Calculated properties

grain-boundary diffusion of Cu in the fcc Rh Σ5 (001) twist boundary by RPBE (remark: the same calculation in r2SCAN missed its lab check) => relative energy of substitutional Cu, referenced to the most stable Cu state there 0.00 eV, energy difference between the substitutional Cu–vacancy pair on Rh sites and the most stable state of Cu there 1.16 eV